Calculated properties

- LaCu2Ga3 (space group P6/mmm): DFT (r2SCAN) density of electronic states g(E) within roughly 0.4 eV on either side of the Fermi level 0.305 states/eV per atom